Compound & System & Functional & Remark & E$_{des}$,total (both gaseous products) [eV] \\
\hline
SrO-terminated tetragonal SrTiO$_{3}$(001), hydroxylated with 3.3 μ2-OH (Sr–OH–Sr) and 3.3 lattice OH nm⁻² & etch step *Sr + *OH + HF(g) + HF(g) → *Sr-F + HF(g) + H2O(g) (HF turning OH into H2O, with a second HF as the proton's relay, with its F going to Sr), 1.21 nm² cell & HSE06-D3(BJ)//r2SCAN+rVV10 & not checked against measurements; a better way to the gas may need less; other bonds change too; the surface is metastable, as it has a lower form & 2.82 \\